Computed values

- V_O with NH added near the interface of m-HfO$_2$(001) on a-SiO$_2$, 0.7 Å inside the m-HfO$_2$ layer, measured from interface 1: HISS (remark: one site in one model; a metastable level in HSE06; the passivant doesn't stay bonded at the defect; the same calculation in HSE06 missed its lab check) CTL (-1/-2) relative to the m-HfO$_2$ VBM 5.29 eV